Computed values

We ran RPBE ΔSCF on r2SCAN+rVV10 geometries on a surface Pt atom (bonded to H and 9 Pt; level with the adsorbate-free surface's top heavy atom; one of 5 alike) beside reacted SiH4 (split into SiH (on Pt) and 3 × H (on Pt)) on pristine platinum (111) substrate (at a coverage of 0.94/nm²) (remark: its lab check passed, but had no case like this; other products may be lower) and found that its Pt 4f7/2 BE (vs. EF, one-point calibration to experiment) is 70.90 eV and its platinum 4f7/2 core-electron binding energy shift (ΔCEBE) from the same level in the substrate is -0.16 eV.